First-principles data

| Formula | Space group | Functional | Density of states N(E) averaged over approximately E_F ± 0.4 eV [states/eV per atom] |
|---|---|---|---|
| Zr5Sb3As | P63/mcm | r2SCAN+SOC | 0.528 |